{"formula": "SrCdCr2O8", "sg": "I-4m2", "xc": "LAK", "calculated min. direct gap [eV]": 2.514}